Simulation summary

tetragonal ZnF2(110)/cubic CdTe(110) heterointerface
functional: r2SCAN+rVV10 with HSE06 band edges
valence band offset of ZnF2 with respect to CdTe: -4.09 eV
conduction band offset of ZnF2 with respect to CdTe: 0.775 eV

Al on an amorphous HfSiO4 substrate
functional: r2SCAN with HSE06 band edges
remark: a learned potential made the glass; doubtful
φBp: 4.87 eV

cubic TiC(100) with a cubic Nb(110) overlayer, fit 2
functional: r2SCAN+rVV10
ideal work of separation (W_sep): 3.86 J m-2
shortest distance across the interface: 2.17 Å
Φ(Nb) − Φ(TiC): 0.0605 eV

cubic BAs(100) with a tetragonal NbRu(101) overlayer
functional: r2SCAN+rVV10
remark: this method failed a lab check: work of separation
ideal work of separation (W_sep): 3.31 J m-2